Calculated properties

With r2SCAN+rVV10 with PBEsol's Born charges and ε∞, we obtain for (In, Ta) co-doped anatase TiO2 (1 In_Ti + 1 Ta_Ti in 8 f.u.) (most stable of the configurations tested, unstressed P-42m structure, axes as in ideal anatase with a ≤ b, single-domain constant-strain values at 0 K) (remark: this method missed its lab check; a very soft mode makes the permittivity uncertain along one axis; functionals disagree over twofold along one direction; functionals disagree on whether it's polar; its symmetry isn't settled) a minimum eigenvalue of the total (electronic + ionic) dielectric tensor of 20.6, an intermediate principal static relative permittivity of 206 and a largest eigenvalue of the static dielectric tensor of 206.
With PBEsol, we obtain for Ga-doped rutile TiO2 with 2 Ga replacing Ti and 1 O vacancy per 8 formula units (lowest-energy configuration found, (110) film under +2% biaxial strain, space group P1, ideal rutile axes with a ≤ b, single domain, constant strain, 0 K) (remark: the same calculation in r2SCAN+rVV10 missed its lab check; for one orientation of the dopants; the cell is polar, so this may be a frozen ferroelectric's response; undoped rutile TiO2 comes out much too soft) a minimum eigenvalue of the total (electronic + ionic) dielectric tensor of 38.6, an intermediate principal static relative permittivity of 62.9 and a largest eigenvalue of the static dielectric tensor of 75.7.